Simulation summary

At the DFT (PBE) level, a (100) film of TaAs (about 9 Å thick, with Si for the outermost As) shows a work function of 4.62 eV.
According to r2SCAN+rVV10, a neutral Si vacancy (next to 6 As, 3 Co and 1 Ni) in CoNiSi2As2 (R3m) (24-atom cell, from the pure elements) (remark: doubtful: it includes the strain energy of another functional's geometry) has a formation energy of 0.07 eV.
According to DFT (PBEsol), Mg3ZnF8 (Immm) has a mean electronic relative permittivity of 2.125 and a long-wavelength refractive index (mean over directions) of 1.458.
According to vdW-DF, the B_i^{×} defect in 6R-TaS2 (R3m) (24-atom cell, S-rich) (remark: doubtful: it includes the strain energy of another functional's geometry) has a formation energy of 1.16 eV.
At the DFT (PBE) level, the Al_Pb defect (next to 10 Pb and 2 Sb) in Pb4Sb (P-1) (1 in 28) shows a lattice constant a of 3.660 Å, a lattice constant b of 6.320 Å, a lattice constant c of 7.292 Å and a change in volume per atom of -0.456 %.
At the PET-OMat-S (machine-learned potential) level, the (100) facet of CaCoNiP2 (I-4m2) (3.8 Å film) shows a surface energy of 1.10 J/m².
At the HSE06@PBE level, the (010) surface of GeSi5 (Imm2) (17.4 Å film, hydrogen-capped) shows a calculated band gap of 1.41 eV.
At the WC level, the (100) facet of GaPO4 (I-4) (9.9 Å film) shows an ionization potential of 8.52 eV.
According to r2SCAN+rVV10, a sheet of NbWTe4 (Cm) (2 layers) has a density of states within about 0.2 eV of the Fermi level of 0.468 states/eV per atom.
According to DFT (PBE), the (001) facet of MgTa2O6 (P42/mnm) (18.4 Å film) has an electron affinity of 4.60 eV.
At the DFT-LDA level, the (110) facet of alpha-Sn (Fd-3m) (7.1 Å film, hydrogen-capped) shows a distance between the film's outermost nuclei other than H of 4.471 Å and a shortest distance between two atoms other than H of 2.777 Å.
According to DFT (PBE), the v_Si^{×} defect in zircon-type HfSiO4 (36-atom cell) has a mean outward shift of the defect site's first shell of neighbours of 0.079 Å and a largest shift of a host atom of 0.107 Å.